First-principles data

Calculations on the reaction [C5H7N2]* + Ru(tmm)(CO)3 → [C5H7N2]Ru(tmm)(CO)2* + CO (Ru(tmm)(CO)3 = tricarbonyl(trimethylenemethane)ruthenium) at a full inhibitor layer of 1,3-dimethylimidazol-2-ylidene (bound by IMe → C5H7N2* + ½ H2; 3.8 per nm²), less one molecule per cell, on bare Ru(0001) surface (1.57 nm² cell) with r2SCAN+rVV10 (remark: not checked against measurements) yield a reaction energy with the products still adsorbed, referenced to the separated reactants of -0.22 eV and an E(separated products) − E(separated reactants) of 1.19 eV. With r2SCAN+rVV10//rev-vdW-DF2, we obtain for the reaction CHCCH* + O* → CHCC* + OH* on the Mo(111) surface (remark: not checked against measurements) a ΔE of reaction with adsorbates at infinite separation of 0.26 eV.